Calculated properties

| Compound | Symmetry | Case | expt. | Theory | Enthalpy of formation [eV per atom] |
|---|---|---|---|---|---|
| Tl2CuNiCl6 | P4/mmm | - | - | r²SCAN | -0.99 |
| tetragonal Nb2SbN2 | I4/mmm | - | - | r²SCAN+rVV10 | -0.75 |
| tetragonal KSbF6 | I4/m | - | - | PBE0 | -2.67 |
| orthorhombic Ba2BeBiN | Cmcm | - | - | r²SCAN | -1.00 |
| orthorhombic Lu2ZrS4 | Cmmm | - | - | r²SCAN | -2.11 |
| CuFe(CO3)2 | R-3 | - | - | r²SCAN | -1.31 |
| TaI4Br | P-1 | - | - | r²SCAN+rVV10 | -0.62 |
| L21 ScCu2Ga | - | - | - | r²SCAN | -0.40 |
| SrMnTc2O6 | P42/nmc | - | - | r²SCAN+U | -2.18 |
| monoclinic ordered K0.5Na0.5BeP | P21/m | - | - | r²SCAN | -0.53 |
| triclinic Zr2TiI6 | P-1 | - | - | r²SCAN+rVV10 | -0.93 |
| tetragonal GeTc2O6 | P42/mnm | - | - | r²SCAN | -1.71 |
| orthorhombic PtSnSb2 | Immm | - | - | GGA-PBE | -0.31 |
| CsSiO2(OH) | Cc | - | - | r²SCAN+rVV10 | -2.38 |
| monoclinic Li3NiMn2O6 | C2 | - | - | r²SCAN+U | -1.98 |
| hexagonal Ti6Ga2B | P-62m | - | - | r²SCAN | -0.48 |
| hexagonal AlB2 | P6/mmm | - | formation enthalpy -66.94 kJ/mol (298 K) | r²SCAN | -0.04 |
| Cs2CaCl4 | Pbam | - | - | r²SCAN+rVV10 | -2.54 |
| monoclinic CsAg2TaTe4 | P2 | - | - | r²SCAN | -0.55 |
| triclinic LiLu5Ti2O12 | P-1 | - | - | r²SCANh | -3.60 |
| hexagonal Mo2ZnN | P63mc | - | - | r²SCAN | -0.20 |
| K2BiBr6 | P21/c | - | - | r²SCAN+rVV10 | -1.22 |
| monoclinic K3AsF6 | C2/m | - | - | r²SCAN | -2.65 |
| NpCuPO | P4/nmm | - | - | r²SCAN | -1.90 |
| MgNiPb | Pnma | no spin | - | r²SCAN | -0.09 |
| orthorhombic Tb2PdSi3 | Fmmm | - | - | GGA-PBE | -0.91 |
| cubic K2BeF4 | Fd-3m | - | - | r²SCAN+rVV10 | -3.20 |
| cubic CoB2 | Fm-3m | - | - | GGA-PBE | 0.37 |
| rhombohedral La2MnH7 | R-3m | - | - | r²SCAN | -0.50 |
| K2RuH6 | Fm-3m | - | - | r²SCAN | -0.03 |
| AgMnF4 | P21/c | - | - | r²SCAN | -2.32 |
| monoclinic AgP2 | P21/c | - | formation enthalpy -11 kcal/mol (298 K) | r²SCAN+rVV10 | -0.04 |